Computed values

Within HSE06-D3(BJ)//r2SCAN+rVV10, the etch step (*Si)3SiCl + HF(g) → (*Si)2SiClF + *SiH (HF breaking the Si-Si back bond) on Si(111) with one Cl on each top Si atom (A = 1.15 nm² per surface cell) (remark: r2SCAN+rVV10 missed its lab check on barriers; a higher saddle may lie on the way; other bonds change too) is found to have a forward activation barrier starting from the adsorbed reactant of 2.51 eV, a transition-state energy relative to the separated reactants of 2.38 eV and a reverse barrier of 1.98 eV. Within r2SCAN+rVV10, the reaction SiH2I2(g) → SiH2I* + I* (dissociative adsorption) at two bonded surface atoms (bare Ge and bare Ge) on Ge(110) surface with all other surface sites capped by H (lateral cell area of 1.36 nm²) (remark: this method missed its lab check on barriers) is found to have a surface reaction barrier from the adsorbed reactant, E_act of 0.14 eV, a transition-state energy relative to the separated reactants of -0.43 eV, a reverse barrier of 1.67 eV and an effective energy barrier (largest climb from any state to any later state on the path) of 0.14 eV.